We ran LDA on a sheet of VSnS4 and found that its electronic density of states near the Fermi level (within about 0.2 eV) is 0.534 states/eV per atom, its spin polarization near E_F is 2.84 % and its highest spin magnetic moment among all atomic sites is 0.114 μB.
We ran PBEsol on AgCrO4Sr2 (space group P4/mmm, no. 123) (remark: not the ground state) and found that its electronic density of states near the Fermi level (within about 0.2 eV) is 0.258 states/eV per atom, its spin polarization near E_F is 76.85 % and its highest spin magnetic moment among all atomic sites is 3.296 μB.
When B2 AlRu is calculated with PBE, the electronic density of states near the Fermi level (within about 0.2 eV) is 0.752 states/eV per atom and the average Fermi velocity is 5.804 10⁵ m/s.
We ran PBEsol on Ni3SbSi5 (space group P3m1, no. 156) and found that its electronic density of states near the Fermi level (within about 0.2 eV) is 0.224 states/eV per atom.